Computed values

According to r2SCAN, Nd2Ru3Pd in R-3m has a bulk elastic modulus of 152 GPa.
At the r2SCAN level, tetragonal OsMo2B2 in P4/mbm shows a bulk elastic modulus of 343 GPa.
According to r2SCAN, KAsO3 in P212121 has a bulk elastic modulus of 23 GPa.
At the r2SCAN level, monoclinic Mn2Ti6Hf in C2/m shows a bulk elastic modulus of 135 GPa.
At the r²SCAN+rVV10 level, rhombohedral BiY4Te3 in R-3m shows a bulk elastic modulus of 66 GPa.
At the r²SCAN+rVV10 level, monoclinic Sc5Se7 in C2/m shows a bulk elastic modulus of 78 GPa.
According to r2SCAN, rhombohedral Nb2Mg3O8 in R-3m has a bulk elastic modulus of 121 GPa.
According to r²SCAN+U, orthorhombic MnMg3O4 in Cmmm has a bulk elastic modulus of 165 GPa.
According to r2SCAN, tetragonal Co8Pr3LaP8 in P4/mmm has a bulk elastic modulus of 114 GPa.
According to r2SCAN, monoclinic Mo4Sr5Ba7N16 in P21 has a bulk elastic modulus of 60 GPa.
According to r2SCAN, La3RhSe2 in I4/mmm has a bulk elastic modulus of 65 GPa.
At the r2SCAN level, tetragonal Ga3Ni4Mn in P4/mmm shows a bulk elastic modulus of 169 GPa.
At the r2SCAN level, Cs2HfI6 in Fm-3m shows a bulk elastic modulus of 10 GPa.
According to r2SCAN, Li2SiOS2 in Cmc21 has a bulk elastic modulus of 31 GPa.
At the r2SCAN level, monoclinic Nb7CrBa8O28 in Cm shows a bulk elastic modulus of 50 GPa.
At the r2SCAN level, tetragonal Cu16Ni47Ca in I4/mmm shows a bulk elastic modulus of 193 GPa.